DFT results

Within HSE06 + one-dimensional multiphonon theory, the titanium interstitial (Tiᵢ) in beta-trisilicon tetranitride (M_tot = 2 μ_B at q = 0, M_tot = 1 μ_B at q = -1, metastable state at q = 0) (remark: one charge is never the lowest (negative U); depends on where the coupling is taken; such values missed their lab check badly, and real capture can be far faster) is found to have a σn (direct multiphonon, 300 K, q = 0) of 2.7e-19 cm², a σn (direct multiphonon, 150 K, q = 0) of 2.4e-19 cm², a σn (direct multiphonon, 450 K, q = 0) of 3.9e-19 cm², a direct multiphonon rate coefficient for electron capture at T = 300 K into the defect with initial charge q = 0 of 3.7e-12 cm³/s and an activation energy of the electron capture cross-section near 300 K, charge state 0 of 0.01 eV.
Within LAK on r2SCAN geometries, an O atom (bonded to 2 In and 1 Ga; to 2 In and 2 Ga without the defect; 2.46 Å from the defect) at an O vacancy holding one H (charge +1; as H on metal; the missing O was bonded to 3 In and 1 Ga; nearest metals Ga at 1.8 Å, In at 2.3 Å, In at 2.4 Å, In at 2.8 Å and In at 3.7 Å) in amorphous In-Ga-O with In:Ga = 3:1 (remark: such values missed their lab check; a learned potential made the glass) is found to have a ¹⁷O quadrupole coupling constant (C_Q) of 5.18 MHz.
an N dangling bond (backed by two Si) with added H near the interface of Si3N4 on Si(001) (0.1 Å into the Si from interface 2) was studied in r²SCAN (remark: one site in one model; this method missed its lab check), where its bond length N-H (q = 0) equals 1.013 Å, its harmonic N-H stretch frequency at charge 0 equals 3515 cm-1, its fundamental N-H stretch frequency (anharmonic), charge state 0 equals 3361 cm-1, its harmonic N-D stretch wavenumber at charge state 0 equals 2569 cm-1 and its anharmonically corrected N-D stretch wavenumber for charge state 0 equals 2486 cm-1.
Within r2SCAN+rVV10, MeSO3H adsorbed on dried amorphous SiO2, with strained, exposed Si and 1.4 free OH per nm² (adsorbed as the whole molecule, 0.69 per square nanometre) (remark: this method missed its lab check; one small patch, and a learned potential made the glass; the surface is metastable, as it has a lower form; at best metastable, as a reacted form is lower in r2SCAN+rVV10) is found to have an Ead (negative values indicate attraction to the surface) of -1.33 eV.
the wet-etch step in which aqueous OH⁻ cleaves Si(OH)₃-H at the Si-H bond (3 additional explicit water molecules, 1 M etchant, associative mechanism) was studied in ωB97M-V/SMD//B3LYP-D4 (remark: this method missed its lab check; the change with temperature is unreliable), where its Gibbs free energy barrier at 80 °C (largest rise from the reactants or any preceding minimum) equals 52.1 kJ mol⁻¹ and its log10 of the Eyring rate constant per bond (s⁻¹) at 80 °C and 1 M etchant equals 5.2.
Within RPBE//r2SCAN+rVV10, the reaction O-H* + HfCp(NMe2)3 → O-Hf(NMe2)3* + CpH (first ligand exchange) on hydroxylated HfO₂ (monoclinic) (1̄11), 2.3 terminal + 2.3 bridging OH/nm^2 (1.31 nm² simulation cell) (remark: not checked against measurements) is found to have a precursor-state adsorption energy before reaction (negative = bound) of 1.67 eV, an energy change on going from the separated reactants to the separated products of -0.44 eV, an energy change from separated reactants to products still adsorbed on the surface of -0.14 eV and a desorption energy of the gaseous product of -0.31 eV.
The reaction Si-O + NH3 → Si-NH2 + H-O of one molecule with one Si-O bond in BPSG (Si₂₈B₆P₄O₇₅ model, Si:B:P = 14:3:2) (single site chosen for a low-energy product: bond length 1.65 Å, Si under attack bound to 4 O, departing O bound to 1 P and 1 Si with a bond angle of 137°) was studied in r2SCAN+rVV10 (remark: this method missed its lab check on reaction energies; the glass is a bond-switching model), where its ΔG_rxn (25 °C, each gas at 1 bar) equals 0.26 eV, its ΔG_rxn (400 °C, each gas at 1 bar) equals 0.84 eV and its ΔG_rxn (900 °C, each gas at 1 bar) equals 1.57 eV.
Interstitial N in 4H-SiC (space group P63mc) (4H polytype, charge +1, on the C site with 4 Si at 1.88 to 1.90 Å) was studied in r²SCAN (remark: such values missed their lab check), where its average change in carbon 1s binding energy from its perfect-crystal value for 2 atoms 3.7 Å from the defect center (initial-state approximation) equals 0.49 eV.
CH₃C(C)CO(ads) → CH₃CC(ads) + CO(ads) on Ru(0001) was studied in harmonic transition-state theory on optB88-vdW//rev-vdW-DF2 (remark: the same calculation in rev-vdW-DF2 missed its lab check on barriers), where its log10 of the forward rate constant in s⁻¹ at 200 °C equals 5.6, its log10 of the forward rate constant in s⁻¹ at 300 °C equals 7.0, its log10 of the forward rate constant in s⁻¹ at 400 °C equals 8.1 and its log10 of the backward rate constant in site⁻¹ s⁻¹ at 300 °C and unit coverages equals 0.4.
CH3 adsorbed on bare C54-TiSi2(001) (coverage 0.64 per nm², intact) was studied in RPBE (remark: the thin slab distorts; the surface is metastable, as it has a lower form), where its shortest C-Si bond length between adsorbate and surface equals 1.96 Å.
Within PBEsol, the band of the Si-C stretch of CH3 bonded to Si (mixed with the wag of SiH2 bonded to C and Ge; one mode per cell) at the reacting site after the step SiH3CH3(g) → SiH2CH3* + H* (at the two atoms of one dimer (bare Si and bare Ge)) on bare Si(001) slab with the (2×1) reconstruction (slab model with a cell area of 2.4 nm²) (remark: not checked against measurements; the product may have lower forms; rough, from few k-points) is found to have an integrated IR absorption intensity per cell, summed over both in-plane polarisations of 18 km/mol.
The reaction MoCl5 → MoCl4* + Cl* at a full inhibitor layer of ethanol (bound by EtOH + OH* → C2H5O* + H2O; 4.7 per nm²) on amorphous Ta2O5 with 4.7 OH per nm² (1.27 nm² cell, gas at 10 Pa) was studied in transition-state theory on HSE06-D3(BJ)//r2SCAN+rVV10 (remark: not checked against measurements; an unconfirmed saddle; in the adsorbed product the ligand only bridges to the surface; one patch of a glass that a learned potential made; the product can fall back, so it assumes a further step that takes 1 s; the slab has a lower form; with estimated vibrations), where its log10 of net reaction events per site per second at 250 °C, disregarding competing reactions equals -11.0, its log10 of net reaction events per site per second at 400 °C, disregarding competing reactions equals -11.5 and its log10 of net reaction events per site per second at 550 °C, disregarding competing reactions equals -11.7.